We ran DD-PBE0 on r²SCAN+rVV10 geometries on perovskite CaTiO3 with 1 Ca vacancy and 1 O vacancy in 8 formula units (lowest arrangement found, stress-free, space group P1) (remark: not checked against measurements; functionals give different space groups) and found that its theoretical band gap is 4.1 eV.
We ran r²SCAN+rVV10 on Ga-doped wurtzite Al0.67Sc0.33N with Ga on 8.33% of cation sites ((0001) film, biaxial strain ε = 0%, one quasi-random cation arrangement in an Al28Sc16Ga4N48 cell) (remark: the same calculation in HSE06 missed its lab check) and found that its theoretical band gap (counting any defect levels) is 3.7 eV.